First-principles data

## gas-phase ion-pair formation e⁻ + Ru(allyl)Br(CO) → Ru(allyl)(CO)⁺ + Br⁻ + e⁻
CCSD(T)//ωB97X-D3(BJ) results
remark: not checked against measurements; some of this molecule's thresholds have a large triples correction
0 K thermochemical threshold energy: 7.26 eV